Simulation summary

PET-OMat-S (machine-learned potential) gives PtCuAl$_3$ (space group P3m1) a VRH shear modulus G of 63.89 GPa, an E$_{Hill}$ of 163.2 GPa, an elastic stiffness coefficient c$_{11}$ of 201.6 GPa, an elastic stiffness coefficient c$_{12}$ of 84.64 GPa, an elastic stiffness coefficient c$_{13}$ of 65.25 GPa and an elastic stiffness coefficient c$_{33}$ of 269.4 GPa.
PET-OMAD-S (machine-learned potential) gives Sn4SSe2Te (space group C2/m) a VRH shear modulus G of 23.23 GPa, an E$_{Hill}$ of 60.33 GPa, a ν$_{VRH}$ of 0.299, a longitudinal sound velocity v$_l$ (polycrystalline) of 3.625 km/s, a transverse acoustic velocity v$_T$ in polycrystalline form of 1.942 km/s and a Debye temperature Θ$_D$ from the average sound velocity of 216.0 K.